Pd6AgZn2 in Fmmm by r²SCAN => EFG tensor eigenvalue Vzz for Ag -1.27 ×10²¹ V/m², η of the EFG at Ag 0.73, EFG tensor eigenvalue Vzz for Zn -1.02 ×10²¹ V/m², η of the EFG at Zn 0.34, size of the Zn NMR quadrupolar coupling CQ 3.00 MHz, highest nuclear quadrupole resonance frequency of zinc 0.880 MHz
AgBiSe3 in Cmcm by HSE => calculated Eg 0.00 eV